- BiCsInK in #160, at 0.5 gigapascals: HSE06 calculated smallest valence-to-conduction band gap at the same k-point 0.998 eV, hole eff. mass (directional harmonic avg.) 0.578 m_0